Calculated properties

- 4H-silicon carbide [#186], Be-on-C substitution, 4H polytype, charge -2, on the C site with 4 Si at 1.89 Å: DFT-r2SCAN (remark: metastable, as the same atoms form a lower defect) Bader charge of Si (mean over 3 atoms 1.9 Å from the defect's centre) 1.44 e, Bader charge of Si (one atom 2.0 Å from the defect's centre) 1.47 e, Bader charge of Si (one atom 3.1 Å from the defect's centre) 2.71 e, Bader charge of C (mean over 9 atoms 3.1 Å from the defect's centre) -2.75 e, Bader charge of C (one atom 3.2 Å from the defect's centre) -2.74 e
- bare C54-TiSi2(001), Si atom (bonded to 2 F, and to 2 Si of the surface) of intact adsorbed SiF2, coverage 0.64 per nm²: r2SCAN on r2SCAN+rVV10 geometries (remark: the thin slab distorts; the surface is metastable, as it has a lower form; a bond of the surface opens) Bader charge of Si (ground state) 1.00 e, Bader charge of Si (with the core hole, counting its charge) 0.32 e, adsorbate's gain of Bader electrons with the core hole (which overstates the charge transfer) 1.53
- alpha-quartz SiO2 [P3221], Al on Si's site next to interstitial Na, charge 0: DFT-r2SCAN Bader charge of Si (one atom 4.2 Å from the defect's centre) 3.25 e
- pristine CoSi₂(111) terminated by a complete Si–Co–Si triple layer, surface Si atom (bonded to 3 Co, and to N of the adsorbate; 0.1 Å above the adsorbate-free surface's top heavy atom) beside intact adsorbed SiH3(NMe2), coverage 0.91 per nm²: r2SCAN on r2SCAN+rVV10 geometries (remark: at best metastable, as a reacted form is lower) Bader charge of Si (ground state) 0.84 e, Bader charge of Si (with the core hole, counting its charge) 0.00 e
- vanadium nitride [#187], Si-on-N substitution: DFT-r2SCAN Bader charge of Si -0.23 e, magnetic moment of Si 0 μB, relaxation volume 11.2 Å³, shortest Si-V distance 2.19 Å, shortest Si-N distance 2.67 Å
- bare Pnma-NiSi(010) (shortest cell edge along b), surface Si atom (bonded to 4 Ni, and to S of the adsorbate; level with the adsorbate-free surface's top heavy atom) beside reacted BuSH (split into C4H9S (on Si) and H (on Si)), coverage 0.89 per nm²: r2SCAN on r2SCAN+rVV10 geometries (remark: the thin slab distorts; the surface is metastable, as it has a lower form; other products may be lower) Bader charge of Si (ground state) 0.71 e, Bader charge of Si (with the core hole, counting its charge) -0.10 e
- OH-terminated GaN(0001) with H₂O replacing OH on one in four of the top Ga atoms, Si atom (in C5H16NSi, which has no bond to the surface; bonded to 3 C and N) of reacted SiMe3(NMe2) (turned into C5H16NSi (with H from the slab, with no bond to the surface)), coverage 0.95 per nm²: r2SCAN on r2SCAN+rVV10 geometries (remark: the slab has an unscreened polarization field; the surface is metastable, as it has a lower form; other products may be lower) Bader charge of Si (ground state) 2.84 e, Bader charge of Si (with the core hole, counting its charge) 1.98 e, adsorbate's gain of Bader electrons with the core hole (which overstates the charge transfer) 0.08